{"formula": "ZrAuIn intermetallic", "sg": "No. 189", "case": "(10-10) surface, slab thickness = 18.7 Å", "xc": "r2SCAN+SOC", "electron work function [eV]": 4.03}
{"formula": "La2Pd4InSi3", "sg": "P-4m2", "xc": "PBEsol", "electronic density of states near the Fermi level (within about 0.4 eV) [states/eV per atom]": 0.574}
{"formula": "YSi2TaO8", "sg": "No. 119", "xc": "PBEsol", "effective mass of electrons [mₑ]": 1.85}
{"formula": "TiGeN2O", "sg": "Cc", "case": "Si substituting for Ge, 1 in 6", "xc": "PBEsol", "substitution energy [eV]": -2.69}